Computed values

[r2SCAN+rVV10] InSCl (P2₁/c): Cl 3p-band center vs. VBM (occupied states) = -2.53 eV
[r2SCAN+rVV10] CdIn₄I₆ (P4/mnc): I 5p-band center vs. VBM (occupied states) = -2.17 eV
[r2SCAN+rVV10] K3Na2TlBr6 (C2/m): Br 4p-band center vs. VBM (occupied states) = -1.52 eV
[r2SCAN+rVV10] Na₃CuSnSe₄ (P2₁/c): Se 4p-band center vs. VBM (occupied states) = -2.57 eV
[r2SCAN+rVV10] RaGa₂Te₄ (I422): Te 5p-band center vs. VBM (occupied states) = -1.66 eV
[DFT (r2SCAN)] HgGa₄As₄S (R3m): As 4s-band center vs. VBM (occupied states) = -10.96 eV, As 4p orbital occupancy per atom = 3.7, As 4p-band center vs. VBM (occupied states) = -2.96 eV, S 3p orbital occupancy per atom = 4.9, S 3p-band center vs. VBM (occupied states) = -3.10 eV
[r2SCAN+rVV10] Ga₂TeSe₂ (I4₁md): Te 5p-band center vs. VBM (occupied states) = -1.53 eV, Se 4p orbital occupancy per atom = 4.4, Se 4p-band center vs. VBM (occupied states) = -2.79 eV
[r2SCAN+U+rVV10] BiMn2Cl8 (P-1): Cl 3p-band center vs. VBM (occupied states) = -2.45 eV
[r2SCAN+rVV10] BiMnSe₂Br (Pnma): Se 4p-band center vs. VBM (occupied states) = -2.57 eV, Br 4p orbital occupancy per atom = 5.6, Br 4p-band center vs. VBM (occupied states) = -2.91 eV
[r2SCAN+rVV10] LaAuSnTe₃ (P2₁/m): Sn 5s-band center vs. VBM (occupied states) = -5.95 eV, Sn 5p orbital occupancy per atom = 1.9, Te 5s orbital occupancy per atom = 1.7, Te 5s-band center vs. VBM (occupied states) = -11.35 eV, Te 5p orbital occupancy per atom = 4.4, Te 5p-band center vs. VBM (occupied states) = -2.72 eV
[r2SCAN+rVV10] CsTlTiSe₃ (C2/m): Ti 3d-band center vs. VBM (occupied states) = -1.48 eV, Se 4p orbital occupancy per atom = 4.7, Se 4p-band center vs. VBM (occupied states) = -1.31 eV
[r2SCAN+rVV10] FrHgCmSe3 (Cmcm): Se 4p-band center vs. VBM (occupied states) = -1.67 eV